Calculated properties

According to r²SCAN with HSE06 band edges, O on F's site in CaSnF6 (R-3) has a (+2/+1) double donor level above the valence band of 0.28 eV, a (+2/+1) double donor level below the conduction band of 7.87 eV, a (+1/0) donor level above the valence band of 1.99 eV, a (+1/0) donor level below the conduction band of 6.16 eV, a (0/-1) acceptor level above the valence band of 5.00 eV and a (0/-1) acceptor level below the conduction band of 3.15 eV.
According to r²SCAN with HSE06 band edges, a vacant In site in tetragonal AgInS2 (growth conditions most conducive to defect formation) (remark: further charges may be stable) has a formation energy (charge -3, Fermi level at VBM) of 5.82 eV.
According to DFT-HSE06, a C-on-Si antisite adjacent to a vacant Si site in 4H-SiC (remark: C_Si–v_Si(+1) can rearrange into a lower defect; C_Si–v_Si can rearrange into a lower defect) has a (+1/0) donor level above the valence band of 0.40 eV and a (+1/0) donor level below the conduction band of 2.74 eV.
According to DFT-HSE06, a La substitutional on Zr adjacent to interstitial F in monoclinic ZrO2 (P21/c) (remark: La_Zr–F_i(+1) can rearrange into a lower defect; the host may rearrange around La_Zr–F_i(+1); a lower state of La_Zr–F_i(+1) may be missing; F_i(+1) can rearrange into a lower defect; F_i can rearrange into a lower defect) has a pairing energy (energy cost of separating the pair) for (La(Zr)-F(i))^+1 from La(Zr)^0 + F(i)^+1 of 2.39 eV.
According to r²SCAN+rVV10 with HSE06 band edges, a vacant Mg site in rhombohedral ordered Mg0.5Cd0.5Se (R3m) (growth conditions most conducive to defect formation) has a formation energy for EF in the middle of the band gap of 1.78 eV.
At the r²SCAN with HSE06 band edges level, a Mg substitutional on Y in tetragonal Y2Mo3O12 (P-421m) (growth conditions most conducive to defect formation) shows a formation energy for EF in the middle of the band gap of 1.53 eV.
According to DFT-HSE06, ScAlPo3 (Ama2) has a calculated monolayer bandgap Eg of 1.00 eV.
According to r²SCAN+rVV10 with HSE06 band edges, a Te-on-Zn antisite in tetragonal ordered Cd0.5Zn0.5Te (P-4m2) (remark: further charges may be stable) has a (+2/+1) double donor level above the valence band of 0.05 eV, a (+2/+1) double donor level below the conduction band of 1.77 eV, a (+1/0) donor level above the valence band of 0.42 eV, a (+1/0) donor level below the conduction band of 1.40 eV, a (0/-2) transition level above the valence band of 1.22 eV and a (0/-2) transition level below the conduction band of 0.59 eV.
At the r²SCAN with HSE06 band edges level, a vacant Bi site in half-Heusler DyPdBi (growth conditions most conducive to defect formation) shows a formation energy (charge +2, Fermi level at VBM) of 3.67 eV, a formation energy (charge +1, Fermi level at VBM) of 2.99 eV and a formation energy (charge 0, Fermi level at VBM) of 3.12 eV.
According to r²SCAN+rVV10 with HSE06 band edges, a S-on-Bi antisite in bismuthinite (Bi2S3) (on the 4c site with fractional coordinates (0.01, 0.25, 0.17)) has a (+1/-1) transition level above the valence band of 0.95 eV and a (+1/-1) transition level below the conduction band of 1.04 eV.
At the r²SCAN with HSE06 band edges level, a Cl substitutional on S in pyrite-type CdS2 (Pa-3) (growth conditions most conducive to defect formation) (remark: further charges may be stable) shows a formation energy (charge +1, Fermi level at VBM) of 1.22 eV, a formation energy (charge 0, Fermi level at VBM) of 1.16 eV and a formation energy (charge -1, Fermi level at VBM) of 1.74 eV.
At the r²SCAN+rVV10 level, a neutral vacant Tl site in orthorhombic Tl5Nb2S4Cl9 (Immm) (lattice site 2a (0 0 0), μ_Tl at the Tl-rich limit) shows a formation energy E_f of 1.6 eV.
At the DD-RSH-CAM level, the Sc self-interstitial in cubic YSc3O6 (Ia-3) shows an emission FWHM at 300 K for hole capture in charge state +2 of 0.62 eV.
At the r²SCAN+U level, a (010) slab of monoclinic BaMnP2O7 (P21/c) (top layer P, then O, from the bulk band edges) shows an E_vac − E_VBM of 5.5 eV.
At the DFT-r2SCAN level, a neutral vacant Si site in tetragonal ZrVSi (P4/nmm) (in the silicon-rich limit) shows a formation energy E_f of 4.3 eV.
According to r²SCAN with HSE06 band edges, a Ge substitutional on Y in C-type Y2O3 (8a position (0, 0, 0), optimal growth conditions for forming this defect) has a formation energy for EF in the middle of the band gap of 1.37 eV.
At the DFT-r2SCAN level, a randomly mixed alloy of Ta0.75Cr0.25 (Im-3m) shows a mean absolute spin magnetic moment within Cr atomic spheres of 1.89 μB and a mean absolute spin magnetic moment within Ta atomic spheres of 0.08 μB.
According to r²SCAN+U, a (11-20) slab of trigonal CaCo2F6 (P-31m) (top layer 2 F, then F, from the bulk band edges) has an E_vac − E_VBM of 7.1 eV.
At the DFT-r2SCAN level, Ga and Ge on each other's sites in Sr3Ga3Ge2SbO14 (P321) (charge: 0) shows a close anti-site pair energy of 0.80 eV.
At the DFT-HSE06 level, a (100) slab of BaWO4-II (top layer O, then 2 O, from the bulk band edges) shows an E_vac − E_CBM of 2.2 eV.
At the DFT-HSE06 level, a (0001) slab of trigonal BiScMoO6 (P-31c) (top layer half a layer of Bi, then 3 O, from the bulk band edges) shows an E_vac − E_CBM of 3.7 eV.
According to r²SCAN with HSE06 band edges, a Zn-on-S antisite in 4H-ZnS (Wyck. 2a, frac. coords. 0 0 0.19) (remark: further charges may be stable) has a ZPL energy for hole capture by the +1 charge state of 1.74 eV, a relaxation energy for hole capture in charge state +1 of 0.62 eV, an average vibrational quantum for hole capture by a center of charge +1 of 21 meV, a Huang–Rhys factor (lower bound) for hole capture in the +1 charge state of 29.5, a classical activation barrier to radiationless hole capture at a centre of charge +1 of 0.51 eV and an emission peak energy for radiative hole capture in charge state +1 of 1.12 eV.
At the r²SCAN with HSE06 band edges level, F vacancy in Li2GeF6 (P42/mnm) (site 4f at 0.28 0.28 0, in the growth that favours it most) shows a formation energy (charge +1, Fermi level at VBM) of -3.75 eV, a formation energy (charge 0, Fermi level at VBM) of 1.84 eV and a formation energy (charge -1, Fermi level at VBM) of 7.88 eV.
At the PBE0 level, a F substitutional on O adjacent to an Y substitutional on Hf in tetragonal HfSiO4 (I41/amd) shows a pairing energy (energy cost of separating the pair) for (F(O)-Y(Hf))^+1 from F(O)^+1 + Y(Hf)^0 of 0.33 eV and a pairing energy (energy cost of separating the pair) for (F(O)-Y(Hf))^0 from F(O)^+1 + Y(Hf)^-1 of 0.62 eV.
According to DFT-HSE06, a N substitutional on O adjacent to a Si substitutional on La in hexagonal La2O3 (P-3m1) (remark: N_O–Si_La(+5) may not be converged) has a magnetic moment (q = +5) of 1 μB.
At the r²SCAN with HSE06 band edges level, a vacant Cd site in tetragonal ordered Cd0.5Zn0.5GeP2 (I-4) (growth conditions most conducive to defect formation) shows a formation energy (charge +1, Fermi level at VBM) of 2.05 eV and a formation energy (charge -2, Fermi level at VBM) of 3.44 eV.
At the r²SCAN with HSE06 band edges level, a Eu substitutional on Cd in chalcopyrite CdSiAs2 shows an unpaired electron count at charge +1 of 6 and an unpaired electron count at charge 0 of 7.
At the DFT-r2SCAN level, a randomly mixed alloy of Sc0.5Dy0.5AlO3 (Pnma) shows a mixing enthalpy ΔH_mix of 18.9 meV/atom, a symmetric Margules parameter W of 0.378 eV per shared site, a theoretical density of 6.09 g/cc and an excess volume relative to Vegard's law of 0.5 %.
According to DFT-r2SCAN, Zn in dilute solid solution in hexagonal ZrP (remark: it replaces Zr) has a solution energy E_sol at solute saturation of 0.94 eV and a ΔV on adding the solute of -0.6 Å³ per solute atom.
According to r²SCAN+rVV10 with HSE06 band edges, a vacant Si site in monoclinic SnSiSe3 (P21/c) (remark: further charges may be stable) has a (+2/0) transition level above the valence band of 0.12 eV, a (+2/0) transition level below the conduction band of 2.09 eV, a (0/-2) transition level above the valence band of 0.43 eV, a (0/-2) transition level below the conduction band of 1.78 eV, a (-2/-4) transition level above the valence band of 1.58 eV and a (-2/-4) transition level below the conduction band of 0.63 eV.
At the DFT-r2SCAN level, the (0001) surface of O3-NaTiS2 (R-3m) (ending in half a plane of Na over S) shows an atom-projected moment m of the Ti atoms closest to the surface of 0.72 μB.
At the DFT-HSE06 level, a random alloy of Sb0.25Bi1.75Se3 (Pnma) shows a calculated band gap with SOC of 1.05 eV, a calculated bandgap bowing coefficient b of 0.24 eV and a bowing parameter b (with SOC) of 0.40 eV.